We ran DFT-r2SCAN on Al₂TiO₅ (aluminium titanate) (P2/m, monoclinic) and found that its calculated band gap is 2.87 eV.
We ran G0W0 with spin-orbit coupling on In₅O₆HCl₄ (P2₁/m, monoclinic) and found that its calculated band gap is 4.28 eV.
We ran HSEsol on Sn₈Li₆SbBr₂₄ (C2/c, monoclinic) and found that its calculated band gap is 1.79 eV.
When Zn₃AgCu₂ (Immm, orthorhombic) is calculated with DFT-r2SCAN, the calculated band gap is 0.00 eV.
When CaBa₄TeO₈ (Cmmm, orthorhombic) is calculated with r2SCAN+rVV10, the calculated band gap is 3.17 eV.
When La5O2NS4 (C2/m) is calculated with DFT-HSE06, the calculated band gap is 2.27 eV.
We ran DFT-HSE06 on Cd2ZnO3 (Imm2) and found that its calculated band gap is 1.27 eV.
When Al₂MgLi₂S₅ (P2₁, monoclinic) is calculated with GW (G₀W₀@r2SCAN), the calculated band gap is 5.93 eV.
Experiment gives ZnRh2O4 (Fd-3m) a band gap of 2.1 eV (normal spinel, approximate value, ligand-field gap). We ran DFT-r2SCAN on ZnRh₂O₄ (zinc rhodium oxide) (Fd3̄m, cubic) and found that its calculated band gap is 1.37 eV.
When InMg₅KO₇ (P2/m, monoclinic) is calculated with r2SCAN+rVV10, the calculated band gap is 3.77 eV.
We ran DFT-HSE06 on BeSrGeO₄ (P6₃, hexagonal) and found that its calculated band gap is 5.90 eV.
When Sm5Pt2Bi (I4/mcm) is calculated with DFT-r2SCAN (remark: 4f levels left out), the calculated band gap is 0.00 eV.